DFT results

- tetragonal In2BiF in P4/nmm, -2.4% equibiaxial strain in (001), other strain components zero: PBE+D3 DOS near EF (about ±0.2 eV) 0.263 states/eV per atom